r²SCAN gives orthorhombic MgTeO3 (Pnma) a rate of change of the band gap with pressure of -7.0 meV/GPa, a calculated band gap volume deformation potential of 0.66 eV, a calculated hydrostatic deformation potential of the lowest direct gap (dE/d ln V) of 0.96 eV and a bulk modulus B of 93.4 GPa.
r²SCAN predicts that triclinic K3Sb4O10(BO3) (P-1) has a rate of change of the band gap with pressure of 80.1 meV/GPa, a calculated band gap volume deformation potential of -6.42 eV, a calculated hydrostatic deformation potential of the lowest direct gap (dE/d ln V) of -6.86 eV and a bulk modulus B of 80.2 GPa.
r²SCAN predicts that tetragonal NaNbO3 (P4/mbm) has a rate of change of the band gap with pressure of 13.6 meV/GPa, a calculated band gap volume deformation potential of -1.94 eV, a calculated hydrostatic deformation potential of the lowest direct gap (dE/d ln V) of -4.58 eV and a bulk modulus B of 142 GPa. Experimentally, NaNbO3 (Pbcm) has a bulk modulus of 157.5 GPa (298 K).
r2SCAN+rVV10 gives rhombohedral Ba2AuO2Br (R-3m) a rate of change of the band gap with pressure of -20.8 meV/GPa, a calculated band gap volume deformation potential of 0.98 eV, a calculated hydrostatic deformation potential of the lowest direct gap (dE/d ln V) of 0.98 eV and a bulk modulus B of 47.4 GPa.